Simulation summary

Compound; Symmetry; System; Functional; Result
SnMoS₄; -; sheet, +0.8% biaxial strain in its plane; PBEsol; ionization energy 5.9 eV
Rb₂NaNiF₆; Fm-3m; -; PBEsol; volume 14 Å³ per atom
HfMo2Si3C6; P3m1; -; r²SCAN; density of states within about 0.4 eV of the Fermi level 0.299 states/eV per atom
ScPb₂TaO₆; P2₁/c; at 6 GPa; HSE06; "density 9.470 g/cm³; mean distance to the nearest neighbour 2.099 Å; shortest distance from Pb to another atom 2.532 Å"